We ran HSE06 on r²SCAN geometries on a Zn atom (bonded to 4 O; 3.59 Å from the defect) at an O vacancy (charge +2; the missing O was bonded to 3 In; nearest metals In at 2.3 Å, In at 2.5 Å, In at 2.7 Å, In at 3.2 Å and Ga at 3.5 Å) in amorphous InGaZnO4 (cooled at 270 K/ps) (remark: such values missed their lab check; a learned potential made the glass) and found that its ⁶⁷Zn NQCC (C_Q) is 25.2 MHz.